compound  symmetry  case  theory  remark  result
CsCl-type NiAl  -  -3% biaxial strain in the (110) plane, other dimensions held  PET-MAD-S 1.6 (machine-learned potential)  -  elastic strain energy 26.55 meV atom⁻¹; direction-averaged in-plane stress σip (positive for tension) -13.21 GPa
Ba2CeCrS6  P4/mmm  -  PET-OMat-S (machine-learned potential)  without LO-TO splitting  maximum zone-center phonon frequency (no LO-TO splitting) 359 cm-1
potassium fluoride (KF)  Fm3̄m, cubic  +0.5% uniaxial strain along [111]  GGA-PBEsol  -  elastic strain energy 0.019 meV atom⁻¹; σ (uniaxial, tension positive) 0.181 GPa
Ti₂InCN₂  Cm, monoclinic  +1% uniaxial strain along [100]  GGA-PBE  -  elastic strain energy 0.333 meV atom⁻¹; σ (uniaxial, tension positive) 1.210 GPa
AsSbSTe₂  R3m, rhombohedral  at 1 GPa  LDA (VWN)  -  computed VBM–CBM gap 0.27 eV
monoclinic WO3  P21/c  +2% uniaxial strain along [010], other dimensions held  GGA-PBEsol  doubtful  direction-averaged hole mass mh (harmonic mean) 1.701 m0
niobium tungsten molybdenum sulfide (NbWMo₂S₈)  P3m1, trigonal  +2% biaxial strain in the (0001) plane  r2SCAN meta-GGA  doubtful  DOS within ~0.4 eV of EF 0.185 states/eV per atom
In₆AsPO₈  P23, cubic  on the lattice of Li6AsPO8  GGA-PBEsol  -  ⟨dNN⟩ 1.884 Å; average nearest-neighbor distance at the 4-coordinate In site 2.012 Å
Ta-W compound TaW₂  Fmmm, orthorhombic  +1.5% uniaxial strain along [010]  PET-OMAD-S (machine-learned potential)  -  elastic strain energy 2.563 meV atom⁻¹; σ (uniaxial, tension positive) 3.454 GPa
Ag-In compound Ag₂In  Cm, monoclinic  -1.2% biaxial strain in the (001) plane  GGA-PBE  -  mean atomic volume 19.5 Å³/atom
CsPbCl2Br  P4/mmm  -  SevenNet-l3i5 (machine-learned potential)  without LO-TO splitting  maximum zone-center phonon frequency (no LO-TO splitting) 105 cm-1
Cs₃Cl₂Br  Immm, orthorhombic  -  PET-OMat-S+D3(BJ) (machine-learned potential)  -  formation energy per atom -2.16 eV/atom